Computed values

According to harmonic transition-state theory on optB88-vdW//rev-vdW-DF2, Mo(CH$_2$CHCHCH$_2$)(CH$_2$CHCCH$_2$)(ads) → Mo(CH$_2$CHCHCH$_2$)(ads) + CH$_2$CHCCH$_2$(ads) on Mo(110) (remark: the same calculation in rev-vdW-DF2 missed its lab check on barriers; the barrier may be far too high, as the path may not begin at the reactant's lowest pose) has a log10 of the forward rate constant in s⁻¹ at 200 °C of 2.5, a log10 of the forward rate constant in s⁻¹ at 300 °C of 4.6, a log10 of the forward rate constant in s⁻¹ at 400 °C of 6.1 and a lg(k$_{rev}$/s⁻¹) at 300 °C, site-normalised, unit coverages of 1.4.
According to harmonic transition-state theory on r2SCAN+rVV10//rev-vdW-DF2, the reaction CHCHCHCH* → CHCHCHC* + H* on Ru(0001) (remark: the same calculation in rev-vdW-DF2 missed its lab check on barriers) has a log10 of the forward rate constant in s⁻¹ at 200 °C of 11.7, a log10 of the forward rate constant in s⁻¹ at 300 °C of 12.0, a log10 of the forward rate constant in s⁻¹ at 400 °C of 12.2 and a lg(k$_{rev}$/s⁻¹) at 300 °C, site-normalised, unit coverages of 7.7.
According to harmonic transition-state theory on optB88-vdW//rev-vdW-DF2, the bond-breaking step N$_2$H$_4$* → NH$_2$NH* + H* on chlorine-precovered rhodium (111), 4.0 Cl nm⁻² (simulation cell of 1.01 nm² in the surface plane) (remark: the same calculation in rev-vdW-DF2 missed its lab check on clean surfaces' barriers) has a log10 of the forward rate constant in s⁻¹ at 200 °C of 3.6, a log10 of the forward rate constant in s⁻¹ at 300 °C of 5.3, a log10 of the forward rate constant in s⁻¹ at 400 °C of 6.5 and a lg(k$_{rev}$/s⁻¹) at 300 °C, site-normalised, unit coverages of 5.2.
At the harmonic transition-state theory on optB88-vdW//rev-vdW-DF2 level, the Ir(CH$_2$CHCH$_2$)$_2$* + H* → Ir(CH$_2$CHCH$_2$)* + CH$_3$CHCH$_2$* step on the (111) surface of Ir (remark: the same calculation in rev-vdW-DF2 missed its lab check on barriers; the barrier may be far too high, as the path may not begin at the reactant's lowest pose) shows a lg(k$_f$/s⁻¹) at 200 °C, site-normalised, unit coverages of 0.3, a lg(k$_f$/s⁻¹) at 300 °C, site-normalised, unit coverages of 2.6, a lg(k$_f$/s⁻¹) at 400 °C, site-normalised, unit coverages of 4.2 and a lg(k$_{rev}$/s⁻¹) at 300 °C, site-normalised, unit coverages of 3.5.
At the harmonic transition-state theory on optB88-vdW//rev-vdW-DF2 level, the surface reaction COH(ads) → CO(ads) + H(ads) on C49-TiSi$_2$(021) with Si termination (lattice parameters a < c < b) (remark: the same calculation in rev-vdW-DF2 missed its lab check on barriers) shows a log10 of the forward rate constant in s⁻¹ at 200 °C of 7.0, a log10 of the forward rate constant in s⁻¹ at 300 °C of 7.9, a log10 of the forward rate constant in s⁻¹ at 400 °C of 8.6 and a lg(k$_{rev}$/s⁻¹) at 300 °C, site-normalised, unit coverages of 0.5.